* hexagonal AlB5N6 (P-62m), at a pressure of 1 GPa: PBE+D3(BJ) lattice parameter a 4.523 Å, cell length c 6.250 Å, density 2.476 g cm⁻³, avg. NN distance r_NN 1.485 Å, min. B–1NN distance 1.411 Å, maximum distance from B to its first-shell neighbors 1.509 Å
* Rb2Ni3Ge5O14 (P-1): PBE+U lattice parameter a 6.065 Å, b 7.142 Å, cell length c 7.834 Å